Computed values

orthorhombic Y3Ge4(001) on an orthorhombic AlInN2(010) [wurtzite (10-10)] substrate; r2SCAN+rVV10 with HSE06 band edges (remark: this method failed a lab check: a barrier's change between two metals on one substrate); Schottky barrier Φn: 0.505 eV; Schottky barrier Φp: 2.01 eV
face-centered cubic Al(111) on a cubic pyrochlore Ca2Nb2O7(110) substrate; r2SCAN+rVV10 with HSE06 band edges (remark: this method failed a lab check: a barrier's change between two metals on one substrate); Schottky barrier Φn: 0.335 eV; Schottky barrier Φp: 2.59 eV
In(101) on YF3(111) (β-YF3 structure); r2SCAN+rVV10 with HSE06 band edges; Schottky barrier Φn: 3.79 eV
orthorhombic CrB(010) on a rhombohedral CuGaO2(01-12) substrate; r2SCAN+rVV10 with HSE06 band edges (remark: this method failed a lab check: a barrier's change between two metals on one substrate); Schottky barrier Φn: 0.660 eV; Schottky barrier Φp: 1.78 eV
Ge(110) covered by Cu; r2SCAN with HSE06 band edges; Schottky barrier Φn: 0.564 eV; Schottky barrier Φp: 0.0882 eV [experimental value: Cu on Ge: Schottky barrier for electrons = 0.5 eV (300 K, n-type; average where reported values spread)]
P-3m1 PdTe2(0001) on P-62m SrAs(10-10); r2SCAN+rVV10 with HSE06 band edges (remark: this method failed a lab check: a barrier's change between two metals on one substrate); Schottky barrier Φn: 0.0658 eV; Schottky barrier Φp: 0.506 eV
Fd-3m SrPd2(110) on F-43m GaP(110); r2SCAN+rVV10 with HSE06 band edges (remark: this method failed a lab check: a barrier's change between two metals on one substrate); Schottky barrier Φn: 1.36 eV; Schottky barrier Φp: 0.856 eV
Mo(110) coating on LiF(001); r2SCAN+rVV10 with HSE06 band edges; Schottky barrier Φn: 5.81 eV
cubic LaSb(100) on a cubic SrTiO3(110) substrate; r2SCAN+rVV10 with HSE06 band edges (remark: this method failed a lab check: a barrier's change between two metals on one substrate); Schottky barrier Φn: 0.146 eV; Schottky barrier Φp: 3.19 eV
P6/mmm YB2(11-20) on Fd-3m ZnAl2O4(110); r2SCAN+rVV10 with HSE06 band edges (remark: this method failed a lab check: a barrier's change between two metals on one substrate); Schottky barrier Φn: 1.60 eV; Schottky barrier Φp: 4.43 eV
Mo(110) on SrHfO3(001) (orthorhombic perovskite structure); r2SCAN+rVV10 with HSE06 band edges; Schottky barrier Φn: 1.42 eV
a-Ca0.5La0.5O0.76N0.33/4H-SiC interface; r2SCAN with hybrid band edges (remark: a learned potential made the glass; this method failed a lab check: barrier for electrons); conduction band step from 4H-SiC to Ca0.5La0.5O0.76N0.33: -1.02 eV
cubic Pd13Te3(110) on a tetragonal CdZnTe2(100) [zincblende (110)] substrate; r2SCAN+rVV10 with HSE06 band edges (remark: this method failed a lab check: a barrier's change between two metals on one substrate); Schottky barrier Φn: 0.509 eV; Schottky barrier Φp: 1.02 eV
rhombohedral Ni3Se2(10-11) on a tetragonal Ba3In2O6(001) substrate, lattice match 2; r2SCAN+rVV10 with HSE06 band edges (remark: this method failed a lab check: a barrier's change between two metals on one substrate); Schottky barrier Φn: 0.155 eV; Schottky barrier Φp: 1.96 eV
monolayer SnSe2 on Pd(100); r2SCAN+rVV10 with HSE06 band edges (remark: the sheet didn't stay whole; this method failed a lab check: a barrier's change between two contacts, against spectra); Schottky barrier Φn: 0.132 eV; Schottky barrier Φp: 1.30 eV
P-Ti3AlC(110) on a rhombohedral Al2O3(0001) substrate; r2SCAN+rVV10 with HSE06 band edges (remark: this method failed a lab check: a barrier's change between two metals on one substrate); Schottky barrier Φn: 3.00 eV; Schottky barrier Φp: 5.20 eV